Formula  Symmetry  System  Theory  Remark  Result
Zr on Mo's site beside an adatom of H in free-standing monolayer 2H-MoTe2  -  -  DFT-HSE06  the same atoms are lower as another defect; not checked against measurements  formation energy when neutral (from hcp Zr, H2 gas and bcc Mo) -0.60 eV
GaSb  F-43m  Cd on Ga's site at the Sb core of the 30° Shockley partial, Burgers vector 1/6⟨112⟩, line along ⟨110⟩, glide plane (111), core structure: glide set, with its core atoms paired along the line, one defect per 17.3 Å of line  DFT-r2SCAN  -  distance between Cd and its closest neighboring atom at the core, charge -1 2.77 Å; Löwdin atomic charge of Cd at the dislocation core (defect charge state -1) 1.18 e; lowest-energy site to core center distance (q = -1) 2.4 Å; Voronoi excess volume, before segregation, of its most favourable core site at charge -1 7.0 %